Compound	System	Functional	Remark	Result
amorphous SiO2 with an OH coverage of 4.1 nm⁻²	etch step (*O)3Si(OH) + HF(g) → (*O)3SiF + H2O(g) (HF replacing OH, with a neighbouring group of the surface as the proton's relay), Si site with initial Si–O bond lengths of 1.59, 1.61, 1.64 and 1.65 Å, cell area 1.45 nm²	rev-vdW-DF2//r2SCAN+rVV10	r2SCAN+rVV10 missed its lab check on barriers; one patch of a glass that a learned potential made; one site of one small amorphous model; the surface is metastable, as it has a lower form	activation barrier (from the adsorbed state) 0.74 eV; transition-state energy (relative to the separated reactants) 0.00 eV; reverse barrier (from an intermediate) 0.39 eV
amorphous HfO2 with 6.7 OH/nm²	reaction O-H* + HfCp(OMe)3 → O-Hf(OMe)3* + CpH (HfCp(OMe)3 = (cyclopentadienyl)trimethoxohafnium), A = 1.19 nm² per cell	optB88-vdW//r2SCAN+rVV10	r2SCAN+rVV10 missed its lab check on barriers; one patch of a glass that a learned potential made	activation barrier (from the adsorbed state) 1.03 eV; transition-state energy (relative to the separated reactants) -1.64 eV